DFT results

r2SCAN gives Co2AsTe in P-6m2 a formation energy per atom of -0.04 eV per atom.
r2SCAN gives hexagonal Ti4C2AsSe in P-6m2, no. 187 an absorption cross section per unit volume of a small sphere in water from 400 to 700 nm of 15 μm²/μm³ and an absorption cross section per unit volume of a small sphere in water from 700 to 1350 nm of 5.6 μm²/μm³.